Relaxed structures from a DFT study of the aqueous cleavage of the Si-O bond of SiH(CH3)2-OSiH3 (a cluster model of a silylated oxide or low-k film) by H3PO4; 3 further explicit waters

They can include metastable forms and fragments. Learned potentials proposed many of the starting structures.

The reactants' complex (2 C, 19 H, 8 O, 1 P and 2 Si atoms, singlet), relaxed in B3LYP-D4 in a continuum of water:
32
pbc="F F F"
C -0.646 2.381 -1.086
Si -1.871 0.995 -0.953
C -1.764 -0.211 -2.36
O -1.559 0.181 0.494
Si -2.391 -0.936 1.403
O 0.826 0.753 1.56
P 2.034 -0.036 0.909
O 2.456 -1.177 1.894
O 3.255 0.933 1.035
O 1.711 -0.497 -0.469
O 2.992 3.219 -0.172
O 0.28 -2.806 -0.745
O 0.938 -3.254 1.84
H -0.679 3.035 -0.2
H 0.376 1.984 -1.192
H -0.872 2.991 -1.976
H -3.258 1.521 -0.833
H -0.739 -0.602 -2.46
H -2.449 -1.062 -2.21
H -2.038 0.286 -3.306
H -3.641 -0.327 1.916
H -2.72 -2.118 0.572
H -1.509 -1.327 2.524
H -0.064 0.552 1.159
H 1.846 -2.002 1.901
H 3.157 1.819 0.546
H 3.423 3.224 -1.042
H 2.05 3.365 -0.362
H 0.74 -1.931 -0.731
H -0.628 -2.614 -1.023
H 0.559 -3.185 0.924
H 0.185 -3.152 2.443

The products' complex (2 C, 19 H, 8 O, 1 P and 2 Si atoms, singlet), relaxed in B3LYP-D4 in a continuum of water:
32
pbc="F F F"
C 1.285 1.365 1.219
Si 1.597 1.42 -0.608
C 2.821 0.149 -1.178
O -2.162 -0.003 1.961
Si -1.47 -0.107 3.462
O -0.906 -0.647 -2.832
P -1.012 0.11 -1.475
O -2.344 0.903 -1.638
O -0.962 -0.779 -0.27
O 0.136 1.175 -1.435
O 0.961 -2.384 -2.949
O 0.751 -2.917 -0.3
O -3.102 2.093 0.504
H 0.44 2.014 1.498
H 2.18 1.712 1.761
H 1.065 0.337 1.544
H 1.987 2.781 -1.045
H 2.92 0.154 -2.275
H 3.811 0.357 -0.739
H 2.509 -0.858 -0.86
H -2.545 -0.438 4.428
H -0.43 -1.164 3.475
H -0.859 1.187 3.853
H -0.136 -1.332 -2.908
H -2.651 1.421 -0.804
H -1.665 -0.329 1.158
H 0.986 -2.678 -2
H 1.817 -1.956 -3.107
H 0.1 -2.183 -0.195
H 0.26 -3.727 -0.095
H -2.581 2.893 0.678
H -2.8 1.43 1.173

A reactant or product on its own (2 C, 9 H, 4 O, 1 P and 1 Si atoms, singlet), relaxed in B3LYP-D4 in a continuum of water:
17
pbc="F F F"
C 0.296 -2.03 -0.29
Si -0.52 -0.776 0.804
C 0.494 -0.294 2.276
O -0.804 0.629 -0.122
P 0.003 1.528 -1.099
O 1.432 1.714 -0.795
O -0.729 2.932 -1.103
O -0.305 0.834 -2.494
H 0.447 -2.971 0.265
H 1.282 -1.669 -0.627
H -0.32 -2.246 -1.177
H -1.889 -1.186 1.191
H 0.636 -1.167 2.936
H 1.488 0.065 1.963
H -0.001 0.501 2.856
H -1.677 2.918 -1.33
H 0.168 1.218 -3.255
